Simulation summary

We ran HSE06@PBE on the (111) facet of Cs₂TeCl₆ (cesium hexachlorotellurate) (space group Fm-3m, #225) (t_film = 11.6 Å) and found that its calculated direct band gap is 3.442 eV.
When the (110) facet of SnSiGe₂ (space group I-42d, #122) (8.3 Å slab, dangling bonds saturated with H) is calculated with DFT (PBE), the calculated direct band gap is 1.189 eV.
We ran PBE+D3(BJ) on a sheet of YCl3 (space group C2/m) (2 layers) and found that its calculated direct band gap is 4.808 eV.
Experimentally, bulk CdSe (zincblende, F-43m) has a band gap of 1.7 eV (300 K). When the (110) facet of zinc-blende cadmium selenide (t_film = 4.4 Å) is calculated with HSE06@PBE, the calculated direct band gap is 2.655 eV.